Ca3Rh7B2 [R-3m] by DFT-r2SCAN -> electronic density of states at the Fermi level N(EF) 0.62 per eV per atom
Mg2Pd4BiSb [R-3m] by DFT-r2SCAN -> electronic density of states at the Fermi level N(EF) 0.32 per eV per atom